First-principles data

## SrCu$_{2}$Sb$_{2}$ (space group P4/nmm)
r2SCAN meta-GGA results
E$_{form}$: -0.5 eV/atom

## ScZn$_{8}$In$_{7}$P$_{8}$S$_{8}$ (space group P1)
HSE06 hybrid DFT results
E$_{form}$: -0.6 eV/atom

## Tl$_{2}$Zr$_{3}$S$_{6}$ (space group C2/m)
r2SCAN meta-GGA results
E$_{form}$: -1.5 eV/atom

## Co$_{3}$Ga$_{4}$ (space group R$\bar{3}$m)
r2SCAN meta-GGA results
E$_{form}$: -0.2 eV/atom